K5TlBi4S10 [R-3m] by r²SCAN+rVV10 => modulus of rigidity (G) 23 GPa, Young's modulus 58 GPa
rhombohedral CeIn7(BO3)8 [R-3] by r2SCAN => modulus of rigidity (G) 68 GPa, Young's modulus 179 GPa
tetragonal NaLiLa6Co4Zn2B4 [P4mm] by r²SCAN+rVV10 => modulus of rigidity (G) 30 GPa, Young's modulus 73 GPa
orthorhombic CsMnO4 [Pnma] by r²SCAN+rVV10 => modulus of rigidity (G) 8 GPa, Young's modulus 21 GPa
cubic TiRu3 [Pm-3m] by r2SCAN => modulus of rigidity (G) 104 GPa, Young's modulus 276 GPa
monoclinic Rh2SiSb [P21/m] by PBEsol => modulus of rigidity (G) 77 GPa, Young's modulus 202 GPa
tetragonal LaSc4As5 [I4/m] by r2SCAN => modulus of rigidity (G) 52.1 GPa, Young's modulus 130 GPa
orthorhombic Sc4NiSi8 [Pmm2] by r2SCAN => modulus of rigidity (G) 77 GPa, Young's modulus 184 GPa
monoclinic In2Se3 [Cc] by r²SCAN+rVV10 => modulus of rigidity (G) 15 GPa, Young's modulus 38 GPa
LaPd2 [I4/mmm] by r2SCAN => modulus of rigidity (G) 31 GPa, Young's modulus 83 GPa
rhombohedral Zr4O2N3 [R-3m] by r2SCAN => modulus of rigidity (G) 88 GPa, Young's modulus 225 GPa
14H-SiC [P3m1] by r2SCAN => modulus of rigidity (G) 203 GPa, Young's modulus 469 GPa [lab value: SiC (phase not stated): shear modulus = 179 GPa (298 K); SiC (α, P63mc): Young's modulus = 430 GPa (ceramic, extrapolated to zero porosity)]
tetragonal ordered Hg0.5Cd0.5S [I-42d] by r²SCAN+rVV10 => modulus of rigidity (G) 15 GPa, Young's modulus 41 GPa
triclinic BiW2Se2S2BrCl2 [P1] by r2SCAN => modulus of rigidity (G) 12 GPa, Young's modulus 30 GPa
triclinic Tl8Al4Si2Te3Se11 [P1] by r²SCAN+rVV10 => modulus of rigidity (G) 8 GPa, Young's modulus 21 GPa
orthorhombic Y8Th4Co5Al [Immm] by r2SCAN => modulus of rigidity (G) 27 GPa, Young's modulus 71 GPa